amorphous In-Zn oxide (In:Zn = 2:1), Zn atom (bonded to 4 O; 3.89 Å from the defect) at interstitial H (charge -1; as H on metal; nearest metals In at 1.8 Å, In at 1.8 Å, In at 3.2 Å, In at 3.5 Å and In at 3.6 Å) by HSE06 on r²SCAN geometries (remark: such values missed their lab check; a learned potential made the glass; usually not the lowest form at this charge; includes a lasting rearrangement of the glass) -> ⁶⁷Zn quadrupole coupling C_Q (eQV_zz/h) -25.5 MHz
amorphous ternary oxide containing indium and zinc in a mole ratio of 1 to 5, Zn atom (bonded to 4 O at 1.90 to 2.02 Å), pristine structure from quench run 6 by LAK on r²SCAN geometries (remark: such values missed their lab check; a learned potential made the glass) -> ⁶⁷Zn quadrupole coupling C_Q (eQV_zz/h) 20.2 MHz
amorphous ternary oxide containing gallium and zinc in a mole ratio of 1 to 2, Zn atom (neighbours O at 1.88 and 1.98 Å; H at 1.53 Å; nearest metal Zn at 3.15 Å; 1.53 Å from the defect) at an O vacancy with one H 2.4 Å away (charge -1; as H on metal; the missing O was bonded to 1 Ga and 3 Zn; the metals nearest to the vacant site are Zn at 1.6 Å, Ga at 1.8 Å, Zn at 2.0 Å, Zn at 2.5 Å and Zn at 3.5 Å) by r2SCAN (remark: such values missed their lab check; a learned potential made the glass; metals trap two of the electrons, and in HSE06 such forms are almost never as stable as charge +1) -> ⁶⁷Zn quadrupole coupling C_Q (eQV_zz/h) 56.0 MHz, electric-field-gradient (EFG) asymmetry η 0.66
a-In–Ga–Zn–O with cation ratio In:Ga:Zn = 2:1:3, Zn atom (bonded to 5 O at 1.94 to 2.16 Å), pristine structure from quench run 6 by LAK on r²SCAN geometries (remark: such values missed their lab check; a learned potential made the glass) -> ⁶⁷Zn quadrupole coupling C_Q (eQV_zz/h) -14.8 MHz
amorphous Ga-Zn oxide (Ga:Zn = 1:5), Zn atom (bonded to 4 O at 1.89 to 2.08 Å), defect-free, quenched sample 6 by r²SCAN with semicore states (remark: such values missed their lab check; a learned potential made the glass) -> ⁶⁷Zn quadrupole coupling C_Q (eQV_zz/h) -27.5 MHz
amorphous ternary oxide containing gallium and zinc in a mole ratio of 1 to 1, Zn atom (bonded to 4 O; 3.28 Å from the defect) at an O vacancy (charge 0; the missing O was bonded to 1 Ga and 3 Zn; nearest metals Zn at 1.6 Å, Ga at 1.6 Å, Zn at 1.8 Å, Ga at 3.0 Å and Zn at 3.0 Å) by LAK on r²SCAN geometries (remark: such values missed their lab check; a learned potential made the glass) -> ⁶⁷Zn quadrupole coupling C_Q (eQV_zz/h) -18.6 MHz
a-In–Ga–Zn–O with cation ratio In:Ga:Zn = 1:1:4, Zn atom (bonded to 5 O; 2.80 Å from the defect) at an O vacancy holding two H (charge +2; as one H on metal and a hydroxyl; the missing O was bonded to 2 In and 2 Zn; nearest metals In at 1.9 Å, Zn at 2.1 Å, Zn at 2.2 Å, Ga at 3.1 Å and In at 3.2 Å) by LAK on r²SCAN geometries (remark: such values missed their lab check; a learned potential made the glass) -> ⁶⁷Zn quadrupole coupling C_Q (eQV_zz/h) -31.8 MHz
amorphous ternary oxide containing indium and zinc in a mole ratio of 1 to 2, Zn atom (bonded to 4 O; 3.74 Å from the defect) at an O vacancy (charge +2; the missing O was bonded to 2 In and 2 Zn; nearest metals Zn at 2.2 Å, In at 2.5 Å, In at 2.6 Å, Zn at 2.7 Å and Zn at 3.1 Å) by HSE06 on r²SCAN geometries (remark: such values missed their lab check; a learned potential made the glass) -> ⁶⁷Zn quadrupole coupling C_Q (eQV_zz/h) 17.4 MHz
amorphous In-Zn oxide (In:Zn = 1:3), Zn atom (bonded to 4 O at 1.95 to 2.01 Å) (the lower in coupling of 2 such), defect-free, quenched sample 5 by r²SCAN with semicore states (remark: such values missed their lab check; a learned potential made the glass) -> ⁶⁷Zn quadrupole coupling C_Q (eQV_zz/h) 13.7 MHz
amorphous Ga-Zn oxide (Ga:Zn = 5:1), Zn atom (bonded to 4 O; 3.58 Å from the defect) at an O vacancy with one H 2.8 Å away (charge -1; as H on metal; the missing O was bonded to 3 Ga; the metals nearest to the vacant site are Ga at 1.5 Å, Ga at 1.6 Å, Ga at 2.3 Å, Ga at 2.9 Å and Ga at 3.1 Å) by LAK on r²SCAN geometries (remark: such values missed their lab check; a learned potential made the glass; metals trap two of the electrons) -> ⁶⁷Zn quadrupole coupling C_Q (eQV_zz/h) 31.1 MHz
amorphous In-Ga-Zn oxide (In:Ga:Zn = 5:1:6), Zn atom (bonded to 5 O; 3.81 Å from the defect) at an O vacancy holding one H (charge +1; as H on metal; the missing O was bonded to 3 In; nearest metals In at 2.1 Å, In at 2.3 Å, In at 2.5 Å, Zn at 3.4 Å and In at 3.5 Å) by HSE06 on r²SCAN geometries (remark: such values missed their lab check; a learned potential made the glass) -> ⁶⁷Zn quadrupole coupling C_Q (eQV_zz/h) -25.0 MHz
a-In–Ga–Zn–O with cation ratio In:Ga:Zn = 3:1:1, Zn atom (bonded to 4 O; 3.86 Å from the defect) at an O vacancy holding one H (charge +1; as H on metal; the missing O was bonded to 2 In and 2 Zn; nearest metals Zn at 1.9 Å, Zn at 1.9 Å, In at 2.1 Å, In at 2.5 Å and Zn at 3.7 Å) by HSE06 on r²SCAN geometries (remark: such values missed their lab check; a learned potential made the glass) -> ⁶⁷Zn quadrupole coupling C_Q (eQV_zz/h) 20.7 MHz